DFT results

Task: estimate the optB88-vdW result for rhombohedral Cu₂Co₃ in No. 166 (remark: doubtful: it includes the strain energy of another functional's geometry).
Answer: formation energy per atom 0.10 eV/atom

Task: estimate the N12-SX result for the (112̄0) face of rhombohedral Zn₂Be₂MgS₅ in No. 160 (film 7.3 angstroms in thickness) (remark: doubtful: it includes the strain energy of another functional's geometry).
Answer: surface energy γ 0.39 J m⁻²

Task: estimate the sX-LDA result for the (010) face of monoclinic Zn₄CdTe₅ in No. 8 (film 8.7 angstroms in thickness).
Answer: VBM depth below vacuum 5.88 eV

Task: estimate the DFT-PBEsol result for the (100) face of MoCuO₄-III (film 4.6 angstroms in thickness) (remark: not the ground state).
Answer: net magnetization 0.17 μB per atom

Task: estimate the DFT-r2SCAN result for a neutral native hafnium interstitial in rhombohedral HfMgO₃ in No. 148 (calculated in a cell of 40 atoms).
Answer: maximum change in position of a host atom 0.568 Å

Task: estimate the DFT-r2SCAN result for titanium at the niobium position in monoclinic Mo₂Nb₂C₃ in No. 12 (1/8 substitution).
Answer: unit cell dimension a 10.32 Å, unit-cell parameter b 3.106 Å, c-axis length 5.350 Å, avg. dopant–NN distance (5 neighbors) 2.162 Å and volumetric strain based on volume per atom -1.019 %

Task: estimate the GW (G0W0 from r²SCAN) result for the (100) face of tetragonal SrS₃ in No. 113 (film 10.0 angstroms in thickness).
Answer: calculated smallest direct gap 3.316 eV

Q: What does DFT-PBEsol give for tetragonal ZnLa₈ in No. 139?
A: The N(E) within ~0.2 eV of EF is 1.466 states/eV per atom, the Hill shear modulus is 11.90 GPa, the E_VRH is 31.49 GPa, the elastic tensor component C11 is 53.41 GPa, the elastic tensor component C12 is 18.24 GPa and the elastic tensor component C13 is 19.25 GPa.

Task: estimate the r²SCAN+rVV10 result for cubic CuNiYMg in No. 216.
Answer: N(E) within ~0.4 eV of EF 0.642 states/eV per atom

Task: estimate the DFT-HSE06 result for a neutral Ti vacancy in TiCu3S4 in I-42m (32-atom cell, from the pure elements) (remark: doubtful: it includes the strain energy of another functional's geometry).
Answer: E_form 7.34 eV

Task: estimate the DFT-HSE06 result for monoclinic In₆N₅As in No. 8.
Answer: calculated E_gap (HOMO-LUMO) 0.029 eV

Task: estimate the HSEsol result for the (101̄0) face of trigonal AlZn₂Pd₆La₃ in No. 164 (film 4.9 angstroms in thickness) (remark: doubtful: it includes the strain energy of another functional's geometry).
Answer: surface energy γ 1.15 J m⁻²

Q: What does HISS give for a neutral missing bismuth atom (8-fold site) in monoclinic Bi₂MnSr in No. 5 (calculated in a cell of 32 atoms) (remark: doubtful)?
A: The calculated largest gap near EF is 0.474 eV, the calculated E_gap (HOMO-LUMO) is 0.474 eV and the net spin magnetic moment per cell is 1 μ_B.

Q: What does DFT-HSE06 give for a neutral native barium interstitial in monoclinic SrBaGeO₄ in No. 11 (calculated in a cell of 28 atoms)?
A: The maximum change in position of a host atom is 1.302 Å.

Q: What does DFT-PBEsol give for monoclinic Hg₇MgS₂Te₆ in No. 6?
A: The crystal density is 7.242 g/cm3, the average nearest-neighbor distance ⟨dNN⟩ is 2.678 Å, the unit cell dimension a is 7.991 Å, the unit-cell parameter b is 4.456 Å, the c-axis length is 14.78 Å and the lattice parameter β (conventional cell) is 100.2 degrees.

Q: What does HISS give for orthorhombic Ni₃Rb₂S₄ in No. 69?
A: The calculated electronic band gap is 2.79 eV.